Simulation summary

According to r2SCAN, against HSE06's band edges, Cd on Al's site in Al2GeTe in I-42d has an acceptor energy level EA measured from the top of the valence band of 0.51 eV and a min(ET − EV, EC − ET) for the deepest defect level of 0.51 eV.
At the a hydrogen-like model (on r2SCAN+rVV10's band mass) level, interstitial N in tetragonal Ga3CuAs2Te2 in P-4m2 (remark: a hydrogen-like estimate) shows an acceptor energy level EA measured from the top of the valence band of 0.04 eV and a min(ET − EV, EC − ET) for the deepest defect level of 0.04 eV.
According to r2SCAN, against HSE06's band edges, In at the Ti position in hexagonal Ti3Zn2O8 in P63mc has an acceptor energy level EA measured from the top of the valence band of 0.79 eV and a min(ET − EV, EC − ET) for the deepest defect level of 0.79 eV.
At the r2SCAN, against HSE06's band edges level, interstitial N in monoclinic Al2Cu2Se3S in C2 shows an acceptor energy level EA measured from the top of the valence band of 1.45 eV and a min(ET − EV, EC − ET) for the deepest defect level of 1.01 eV.
At the r2SCAN, against HSE06's band edges level, Fe at the Si position in zinc blende GeSi shows an acceptor energy level EA measured from the top of the valence band of 0.68 eV and a min(ET − EV, EC − ET) for the deepest defect level of 0.42 eV.
At the a hydrogen-like model (on r2SCAN+rVV10's band mass) level, Ge on Sb's site in CuAu-ordered InGaSb2 in P-4m2 (remark: a hydrogen-like estimate) shows an acceptor energy level EA measured from the top of the valence band of 0.02 eV and a min(ET − EV, EC − ET) for the deepest defect level of 0.02 eV.
At the r2SCAN, against HSE06's band edges level, interstitial Cl in orthorhombic ScYO3 in Ibca shows an acceptor energy level EA measured from the top of the valence band of 1.63 eV.
At the r2SCAN+rVV10, against HSE06's band edges level, interstitial S in Sb4Se3S3 in Pmc21 shows an acceptor energy level EA measured from the top of the valence band of 0.94 eV and a min(ET − EV, EC − ET) for the deepest defect level of 0.55 eV.
At the a hydrogen-like model (on r2SCAN's band mass) level, Sc at the Ti position in orthorhombic Ti2ZrPb3O9 in Pmm2 (remark: a hydrogen-like estimate) shows an acceptor energy level EA measured from the top of the valence band of 0.00 eV and a min(ET − EV, EC − ET) for the deepest defect level of 0.00 eV.
At the a hydrogen-like model (on r2SCAN's band mass) level, Cu at the Ge position in orthorhombic Ge4Se3S in Pmn21 (remark: a hydrogen-like estimate) shows an acceptor energy level EA measured from the top of the valence band of 0.00 eV and a min(ET − EV, EC − ET) for the deepest defect level of 0.00 eV.
At the r2SCAN, against HSE06's band edges level, interstitial Zn in scheelite-type MoBaO4 in I41/a shows an acceptor energy level EA measured from the top of the valence band of 4.84 eV and a min(ET − EV, EC − ET) for the deepest defect level of 2.14 eV.
At the r2SCAN, against HSE06's band edges level, Na at the Ga position in GaAs shows an acceptor energy level EA measured from the top of the valence band of 0.32 eV and a min(ET − EV, EC − ET) for the deepest defect level of 0.67 eV.
According to r2SCAN+rVV10, against HSE06's band edges, interstitial O in cubic Cd3MgTe4 in P-43m has an acceptor energy level EA measured from the top of the valence band of 1.37 eV and a min(ET − EV, EC − ET) for the deepest defect level of 0.62 eV.
According to r2SCAN+rVV10, against HSE06's band edges, In at the As position in monoclinic AsS2 in P21 has an acceptor energy level EA measured from the top of the valence band of 1.37 eV and a min(ET − EV, EC − ET) for the deepest defect level of 0.69 eV.
According to r2SCAN, against HSE06's band edges, Sc at the Hf position in tetragonal HfSr2O4 in P42/ncm has an acceptor energy level EA measured from the top of the valence band of 1.15 eV, a min(ET − EV, EC − ET) for the deepest defect level of 1.15 eV, a defect-related photoluminescence (PL) peak energy of 3.20 eV and a classical carrier capture barrier ΔEb of 2.38 eV.
According to r2SCAN, against HSE06's band edges, Fe at the Ge position in tetragonal MgGeAs2 in I-42d has an acceptor energy level EA measured from the top of the valence band of 0.39 eV and a min(ET − EV, EC − ET) for the deepest defect level of 0.39 eV.